DFT results

Formula, Space group, Method, Remark, Density [g/cm³]
tetragonal Pt4Ba2GeSb3, P-4m2, DFT-r2SCAN, -, 10.6
orthorhombic Ba2CrF6 (barium chromium fluoride), Cmce, r²SCAN+U, -, 5.17
TiCrRhGa, F-43m, DFT-r2SCAN, elastically unstable, 7.82
orthorhombic La3Ge7 (lanthanum germanide), Cmmm, DFT-r2SCAN, -, 6.50
cubic InTa4Te8 (indium tantalum telluride), F-43m, r²SCAN+rVV10, -, 8.65
monoclinic PtPdSbO6, C2/c, DFT-r2SCAN, -, 8.41
hexagonal Zr6SiTe2, P-62m, DFT-r2SCAN, -, 7.11
GdB12H12, Cc, DFT-r2SCAN, -, 2.17